Calculated properties

r²SCAN gives monoclinic Cu3Te2 [P21/m] an interband ε2 averaged over 800–2500 nm of 15.
r²SCAN predicts that Na3Sc2(BO3)3 [R-3c] has a ρ of 2.62 g cm⁻³.
r²SCAN+rVV10 predicts that monoclinic Tc3Se4I [P21/c] has a principal EFG component Vzz at the I site of -51.5 ×10²¹ V/m², a (Vxx − Vyy)/Vzz at the I site of 0.94, a size of the I NMR quadrupolar coupling CQ of 856 MHz and a highest nuclear quadrupole resonance frequency of iodine of 229 MHz.
r²SCAN predicts that La2HfSe5 [Pnma] has a closest Hf–Se contact distance of 2.68 angstrom and a closest La–Se contact distance of 3.03 angstrom.
HSE gives CaAu4As2 [R-3m] a calculated band gap with SOC of 0.00 eV.
r²SCAN predicts that Co2CrGa Heusler alloy has a formation enthalpy of -0.06 eV per atom.
r²SCAN+rVV10 predicts that triclinic C16H16N2O10Zn [P1] has an average Bader volume per N atom of 10.6 Å³, an average Bader volume per H atom of 4.4 Å³, an average Bader volume per Zn atom of 10.8 Å³, an average Bader volume per C atom of 8.4 Å³ and an average Bader volume per O atom of 17.1 Å³.
r²SCAN gives tetragonal Mg2PdIn8 [P4/mmm] a ρλ product along the least favorable axis of 15.3 ×10⁻¹⁶ Ω m².
r²SCAN predicts that tetragonal UAsP [P4/nmm] has a mean atoms-in-molecules (AIM) charge on U of 1.73 e, a mean atoms-in-molecules (AIM) charge on As of -0.49 e and a mean atoms-in-molecules (AIM) charge on P of -1.24 e.
r²SCAN predicts that monoclinic Ba2RhAu [P21/m] has a CIELAB lightness L* of 76, a redness (a*) of 0.00, a CIELAB b* of -1 and a CIELAB chroma C* of 1.
r²SCAN predicts that europium-151 Mössbauer spectra of tetragonal Li4EuN2 [I41/amd] has a Eu IS vs. EuF3 of -5.7 mm/s, a signed quadrupole coupling constant (QCC) of Eu of -13.82 mm/s, a principal EFG component Vzz at the Eu site of -11.0 ×10²¹ V/m² and a (Vxx − Vyy)/Vzz at the Eu site of 0.00.
r²SCAN predicts that orthorhombic Ba2ReH7 [Fmm2] has a valence-band separation Ev1 − Ev2 of 0.00 eV.